First-principles data

According to GGA-PBEsol, LaNaS2 [R-3m] has a low-frequency dielectric constant of 14.4.
At the GGA-PBEsol level, Hg2SiS4 [I-4] shows a low-frequency dielectric constant of 15.2.